First-principles data

HSE06 hybrid DFT run on rutile SnO2 (P42/mnm), Ru on Sn's site, in its lowest form at each charge (remark: not checked against measurements) finished: V_rel (q = 0) = -4.6 Å3
HSE06 hybrid DFT run on c-Si, point defect Sn_{Si}, ground-state structure at each charge state q finished: V_rel (q = 0) = 11.6 Å3, dE_f/dε for biaxial strain in the (001) plane, tension positive, q = 0 = -89 meV/%, dE_f/dε (uniaxial stress ∥ [110], tensile ε > 0, q = 0) = -42 meV/%
r2SCAN meta-GGA run on monoclinic HfO₂ (P2₁/c), point defect Tiᵢ, ground-state structure at each charge state q (remark: not checked against measurements) finished: relaxation volume in charge state +4 with the Fermi level at the valence band maximum = 11.9 Å3, relaxation volume for q = +4, E_F at the CBM = 15.4 Å3, biaxial strain coefficient of the formation energy ((001) plane, tensile strain positive) in charge state +4, Fermi energy at the valence-band maximum = -177 meV/%, strain coefficient of the formation energy for uniaxial stress along [100], tension positive, charge state q = +4, E_F = VBM = 18 meV/%
DD-r2SCAN run on zinc-blende InP, point defect V_{In}, ground-state structure at each charge state q finished: relaxation volume in charge state -3 with the Fermi level at the valence band maximum = -19.1 Å3, relaxation volume for q = -3, E_F at the CBM = -61.3 Å3, biaxial strain coefficient of the formation energy ((001) plane, tensile strain positive) in charge state -3, Fermi energy at the valence-band maximum = 77 meV/%, strain coefficient of the formation energy for uniaxial stress along [110], tension positive, charge state q = -3, E_F = VBM = 38 meV/%
GGA-PBEsol run on bcc Mo, point defect Mg_{Mo} (remark: this method missed its lab check) finished: relaxation volume = 0.7 Å3, dE_f/dε for biaxial strain in the (110) plane, tension positive = -13 meV/%, dE_f/dε (uniaxial stress ∥ [100], tensile ε > 0) = -6 meV/%
r2SCAN meta-GGA run on NiSi (Pnma), Co on Si's site finished: relaxation volume in a 192-site supercell = -0.4 Å3, minimum interatomic distance between the defect atom and Ni = 2.39 Å, off-centre displacement of the Co defect atom from its site = 0.17 Å, Bader charge on the Co point-defect atom = 0.27 e, μ_Co of the defect atom (local, > 0 if aligned with the cell moment) = 1.87 μB
r2SCAN meta-GGA run on CuAl₂ (I4/mcm), point defect Re_{Cu} finished: relaxation volume in a 192-site supercell = 7.4 Å3, minimum interatomic distance between the defect atom and Cu = 2.50 Å, Bader charge on the Re point-defect atom = -4.51 e
DD-r2SCAN run on cubic GaP, Hᵢ–V_{Ga} complex, ground-state structure at each charge state q (remark: not checked against measurements) finished: relaxation volume in charge state -1 with the Fermi level at the valence band maximum = -4.4 Å3, relaxation volume for q = -1, E_F at the CBM = -1.5 Å3, minimum dE_f/dε over defect orientations for biaxial tensile strain in the (001) plane, q = -1, E_F at the VBM = 4 meV/%, max. slope of formation energy vs. (001) biaxial tensile strain across orientational variants of the defect, q = -1, E_F = VBM = 41 meV/%, strain derivative of the defect formation energy for uniaxial stress along [110] (tensile strain positive), charge state -1, E_F at the VBM, minimum over defect orientations = -17 meV/%, strain coefficient of the formation energy (tension positive) for uniaxial loading along [110] with free lateral relaxation, most positive over orientations, charge -1, Fermi level at E_V = 33 meV/%
r2SCAN meta-GGA run on YSi (Cmcm), Y vacancy finished: relaxation volume in a 96-site supercell = -2.9 Å3
r2SCAN meta-GGA run on 4H-SiC (P63mc), S on C's site, in its lowest form at each charge (remark: not checked against measurements) finished: relaxation volume in charge state +1 with the Fermi level at the valence band maximum = 10.4 Å3, relaxation volume for q = +1, E_F at the CBM = 10.7 Å3, biaxial strain coefficient of the formation energy ((001) plane, tensile strain positive) in charge state +1, Fermi energy at the valence-band maximum = -313 meV/%, strain derivative of the defect formation energy for uniaxial stress along [100] (tensile strain positive), charge state +1, E_F at the VBM, minimum over defect orientations = -130 meV/%, strain coefficient of the formation energy (tension positive) for uniaxial loading along [100] with free lateral relaxation, most positive over orientations, charge +1, Fermi level at E_V = -116 meV/%
HSEsol run on sinoite (Si₂N₂O), point defect Al_{Si}, ground-state structure at each charge state q (remark: not checked against measurements) finished: relaxation volume in charge state +1 with the Fermi level at the valence band maximum = 4.4 Å3, relaxation volume for q = +1, E_F at the CBM = 13.9 Å3
r2SCAN meta-GGA run on fluorite-type CoSi₂, point defect Ni_{Co} (remark: not checked against measurements) finished: relaxation volume = 0.7 Å3, dE_f/dε for biaxial strain in the (001) plane, tension positive = -7 meV/%, dE_f/dε (uniaxial stress ∥ [100], tensile ε > 0) = -2 meV/%